FSG (SiOF) with 7 at.% F (modeled as Si36F8O68), reaction Si-O + HBr → Si-Br + H-O of one molecule with one Si-O bond, at one 1.62 Å bond picked for a low transition state, with the attacked Si bonded to 1 F and 3 O, and the leaving O to 2 Si at an angle of 133° to the bond, in the product by r²SCAN+rVV10 (remark: the glass is a bond-switching model) → separation between the Si under attack and the departing O 3.25 Å, separation between the Si under attack and the incoming molecule's Br 2.18 Å, Br(molecule)–H(transferred) distance 3.34 Å, O(leaving)–H(transferred) distance 0.96 Å